Al3Ga3P5As (P1) was studied in PET-OMAD-S (machine-learned potential), where its B_0 equals 77 GPa.